Simulation summary

monoclinic HfO2(-111) hydroxylated to 2.3 bridged and 2.3 terminal OH groups/nm², C atom (in C5H9O2; bonded to 3 H and C; one of 3 alike) of reacted tBuCOOH (split into C5H9O2 (on Hf) and H (on O)), coverage 0.76 per nm² by PBEsol ΔSCF on r²SCAN+rVV10 geometries (remark: its lab check passed, but had no case like this; other products may be lower) => BE(C 1s) relative to E_vac of the surface prior to adsorption (single-line experimental calibration) 289.97 eV